First-principles data

With r2SCAN on HSE06 geometries, we obtain for C on O's site next to Fe on Ga's site in β-Ga2O3 in C2/m (charge +1, spin 2, on the Ga site with 6 O at a mean 2.00 Å and the O site with 3 Ga at a mean 1.87 Å, about Cs symmetry, nucleus: Ga with 3 O at 1.83 to 1.90 Å and 1 C at 1.99 Å, 3.32 Å from the atom with the most spin, mean of 2 alike) (remark: may be spin-contaminated) a ⁶⁹Ga quadrupole coupling constant of -28.7 MHz and a spin density integrated over the atom's Voronoi cell of 0.001 electrons. Calculations on Be_{i}–Fe_{Ga} in alpha-GaN (charge +1, spin 2, about Cs symmetry, nucleus: Ga with 4 N at 1.88 to 2.02 Å and 1 Be at 2.27 Å, 3.6 Å from the atom with the most spin, mean of 2 alike) with HSE06 yield a ⁶⁹Ga quadrupole coupling constant of 36.2 MHz, a η_EFG of 0.77, a spin density integrated over the atom's Voronoi cell of 0.005 electrons, a s contribution to the site's PAW-sphere spin magnetisation of 0.001 electrons, a local p-channel spin population (PAW-sphere projection) of 0.002 electrons and a Nd↑ − Nd↓ in the atom's PAW sphere of 0.001 electrons.